DFT results

Task: estimate the r²SCAN result for the (010) surface of RbC2N7O6 in P-1 (ending in O over O and N).
Answer: γ_surf 0.1 J m-2

Q: What does r²SCAN give for the (101) surface of Sc5ZrNi4 in P4/mmm (ending in Ni over Sc and Ni)?
A: The γ_surf is 1.8 J m-2.

Task: estimate the r²SCAN result for the (100) facet of TbCu₄Au in F4̄3m, #216 (terminated by half a plane of Au over 2 Cu).
Answer: γ_surf 1.5 J m-2

Task: estimate the r²SCAN result for the (001) facet of orthorhombic osmium diboride in Pmmn, #59 (terminated by Os over 2 B).
Answer: γ_surf 3.1 J m-2